DFT results

Crystal; Space group; System; Method; Result
PtMo3Se8; Pmm2; neutral Mo vacancy (site 2 of 3), 24-atom cell; rVV10; density of states within about 0.4 eV of the Fermi level 0.320 states/eV per atom
BaCdPF(100); P4/nmm, No. 129; 6.6 Å thin film; PBE+D3(BJ); ionization potential 3.6 eV